Computed values

- Ge dangling bond (backed by two Ge and one O) with B in place of the Ge near the interface of Al2O3 on Ge(001), 0.8 Å inside the Ge from interface 1, where its top (001) surface meets Al2O3: TASK (remark: one site in one model; the defect moves or rebonds away from this site; the same calculation in HSE06 missed its lab check) ε(0/-1) − E_VBM, Ge 0.28 eV, ε(-1/-2) − E_VBM, Ge 0.49 eV
- gaseous ZrCpF⁺, doublet, cation of: (cyclopentadienyl)fluorozirconium: ωB97X-D3(BJ) Zr partial atomic charge (Hirshfeld) 1.05 e, total Hirshfeld charge of the cyclopentadienyl group 0.21 e, F partial atomic charge (Hirshfeld) -0.26 e, Hirshfeld ρs(Zr) 0.88, total Hirshfeld spin population of the C5H5 fragment 0.12, Hirshfeld ρs(F) 0.00
- P42/nmc tetragonal ZrO2 containing 6.25% germanium on the metal sites, film constrained in plane to the (111) net of the polar phase, biaxially strained by -3%, own lowest-energy orientation, alloy modeled by one Zr30Ge2O64 SQS: HSE06 on r2SCAN+rVV10 geometries (remark: the same calculation in r2SCAN+rVV10 missed its lab check; the tetragonal cell is distorted, and is tetragonal only on average) energy relative to the antipolar Pbca film -70.8 meV per formula unit
- α-SnO (P4/nmm), B on Sn's site, with the pure elements as reservoirs: rev-vdW-DF2 with HSE06 band edges (remark: an unsure finite-size correction; not checked against measurements) defect formation energy at mid-gap -0.30 eV, equilibrium charge state for a mid-gap Fermi level 1 e
- O at the coincidence interface of Ru(0001) with Ti-terminated TiN(111), one solute atom per 1.01 nm², matched at 16:13 surface cells, rotated by 13.9°, TiN strained by 0.3% and 0.3%: r2SCAN (remark: this method missed its lab check; an idealized interface, with no sites tried inside the TiN; the conductor would break within itself first) Rice-Wang ΔW_sep per solute, solute retained on the cleaved TiN surface (< 0 embrittling) -3.07 eV, change in work of separation per unit area, solute on the TiN fracture surface -0.49 J m⁻²
- wurtzite GaN doped with 16.7% Gd on the cation sites, fully relaxed Ga40Gd8N48 supercell, one special quasi-random structure: r2SCAN+rVV10 (remark: not checked against measurements) electromechanical coupling factor kt² 4.3 %
- wurtzite Ga0.75Sc0.25N doped with 2.08% Y on the cation sites, fully relaxed Ga35Sc12YN48 supercell, one special quasi-random structure: r2SCAN (remark: not checked against measurements) electromechanical coupling factor kt² 7.2 %
- amorphous InGaZnO4, O atom (bonded to 3 In and 1 Ga; 2.63 Å from the defect) at an O vacancy holding one H (charge -1; as H on metal; the missing O was bonded to 1 In, 1 Ga and 1 Zn; nearest metals In at 1.8 Å, Zn at 1.9 Å, Ga at 2.1 Å, In at 2.7 Å and In at 3.5 Å): LAK on r2SCAN geometries (remark: such values missed their lab check; a learned potential made the glass; it may ionize in a larger cell; metals trap two of the electrons, and in HSE06 such forms are almost never as stable as charge +1) ¹⁷O quadrupolar coupling constant C_Q 2.90 MHz
- gas-phase abstraction Ru(CH2CHCHCH2)(PhEt) + OH → Ru(cyclo[C(CHCH3)CHCHCHCHCH])(CH2CHCHCH2) + H2O, PhEt: ethylbenzene: transition-state theory with Eckart tunneling on r2SCAN-D4//ωB97X-D3(BJ) (remark: not checked against measurements; in ωB97M-V at 300 °C it's limited by collisions, so only an upper bound; overstated, as the saddle lies below the reactants) common logarithm of the high-pressure limiting rate coefficient in cm³ molecule⁻¹ s⁻¹ at 100 °C -9.3, common logarithm of the high-pressure limiting rate coefficient in cm³ molecule⁻¹ s⁻¹ at 200 °C -9.2, common logarithm of the high-pressure limiting rate coefficient in cm³ molecule⁻¹ s⁻¹ at 300 °C -9.2, common logarithm of the high-pressure limiting rate coefficient in cm³ molecule⁻¹ s⁻¹ at 400 °C -9.1
- Si(111), with one H on each top Si atom, etch step (*Si)GeHCl2 → *SiH + GeCl2(g) (GeCl2 leaving), 1.15 nm² cell: transition-state theory on r2SCAN+rVV10 (remark: this method missed its lab check on barriers) base-10 logarithm of the rate constant k (s⁻¹) for crossing the activation barrier at 25 °C -13.4, base-10 logarithm of the rate constant k (s⁻¹) for crossing the activation barrier at 250 °C -2.2, base-10 logarithm of the rate constant k (s⁻¹) for crossing the activation barrier at 600 °C 3.8
- h-BN (P6_3/mmc, #194), interstitial hydrogen atom, at the measured lattice, charge 0, spin 1/2, about C3v symmetry, nucleus: H with 1 B at 1.37 Å, part of the defect and with the most spin: PBEsol on HSE06 geometries (remark: this charge is never the stable one) ¹H isotropic hyperfine coupling constant 816 MHz, ¹H anisotropic hyperfine constant b (A∥ = a + 2b) 6.97 MHz, integrated spin magnetization in the atom's Voronoi volume 0.385 electrons
- bare (110) face of molybdenum, bis(cyclopentadienyl)dihydridomolybdenum adsorbed on a full inhibitor layer of acetylacetone (enol) (bound by Hacac → C5H7O2* + ½ H2; 3.3 per nm²), less one molecule per cell,, 1.54 nm² supercell, gas pressure 10 Pa: transition-state theory on rev-vdW-DF2//r2SCAN+rVV10 (remark: not checked against measurements; with estimated vibrations) log10(θ) at adsorption-desorption equilibrium for the intact molecule, 250 °C, reactions ignored -7.3
- NiSi(010) (clean surface, Pnma indexing, b = shortest axis), surface Si atom (bonded to 4 Ni and Si, and to O of the adsorbate; 0.1 Å above the adsorbate-free surface's top heavy atom; one of 2 alike) beside reacted O2 (split into 2 × O (on Si)), 0.89 nm⁻² coverage: r2SCAN on r2SCAN+rVV10 geometries (remark: the thin slab distorts; the surface is metastable, as it has a lower form; other products may be lower) ground-state Bader charge of Si 1.10 e, net Bader charge of the core-ionized silicon atom, core-hole charge included 0.40 e
- amorphous oxide with a metal composition of In:Ga:Zn = 2:1:2, Ga atom (bonded to 4 O; to 5 O without the defect; 3.83 Å from the defect) at interstitial H (charge -1; as a hydroxyl; nearest metals Zn at 2.3 Å, In at 2.5 Å, Zn at 2.5 Å, In at 2.6 Å and Ga at 2.7 Å): r2SCAN (remark: not checked against measurements; a learned potential made the glass; it may ionize in a larger cell; metals trap two of the electrons, and in HSE06 such forms are almost never as stable as charge +1; includes a lasting rearrangement of the glass; without the cell's charged background, about 0.2 eV higher per unit of positive charge; with the core hole its sign may differ) initial-state contribution to the Ga 1s binding energy shift from the average over Ga atoms in the defect-free film 0.47 eV, initial-state Ga 1s core-level shift (CLS) from the same atom's binding energy in the pristine structure 0.21 eV
- the gas-phase dissociative ionization e⁻ + IrMeF3 → IrF3⁺ + CH3 + 2 e⁻: B2GP-PLYP-D3(BJ)//ωB97X-D3(BJ) (remark: not checked against measurements; includes a large, rough spin-orbit shift; a ground state's spin is unsure) thermodynamic threshold (T = 0 K) 12.87 eV
- amorphous Al2O3 surface bearing 7.2 OH groups per nm², reaction OH* + PhPO3H2 → C6H6O3P* + H2O (PhPO3H2 = phenylphosphonic acid), 1.11 nm² supercell, gas pressure 10 Pa: transition-state theory on HSE06-D3(BJ)//r2SCAN+rVV10 (remark: r2SCAN+rVV10 missed its lab check on sticking probabilities; includes a surface proton's move; one patch of a glass that a learned potential made; the slab has a lower form; with estimated vibrations) log10(net TOF / s⁻¹) at 150 °C, without competing reactions 4.0, log10(net TOF / s⁻¹) at 250 °C, without competing reactions 4.3, log10(net TOF / s⁻¹) at 350 °C, without competing reactions 4.2, log10(net TOF / s⁻¹) at 450 °C, without competing reactions 4.2